First-principles data

Within DFT (r2SCAN), substitutional Co on the W site in WAl5 (space group P6_322) (12.5% Co) is found to have a lattice constant a of 4.853 Å, a lattice constant c of 8.826 Å, a mean distance from the doped site to its 12 nearest neighbours of 2.745 Å and a change in volume per atom of -0.701 %.

InGa5P4As2 (space group C222) was studied in DFT (r2SCAN), where its lattice constant a equals 5.602 Å, its lattice constant b equals 16.77 Å and its lattice constant c equals 5.602 Å.

Substitutional Co on the Pt site (next to 1 Mn and 11 Pt) in MnPt8 (space group I4/mmm) (1 in 24) was studied in DFT (r2SCAN), where its lattice constant a equals 8.310 Å, its lattice constant c equals 3.920 Å, its mean distance from the doped site to its 12 nearest neighbours equals 2.746 Å and its change in volume per atom equals -0.649 %.

Substitutional Te on the Ge site in germanium diselenide (space group I-42d) (1 in 16) was studied in hybrid DFT (HSE06), where its lattice constant a equals 6.119 Å, its lattice constant c equals 9.328 Å, its mean distance from the doped site to its 4 nearest neighbours equals 2.649 Å and its change in volume per atom equals 1.464 %.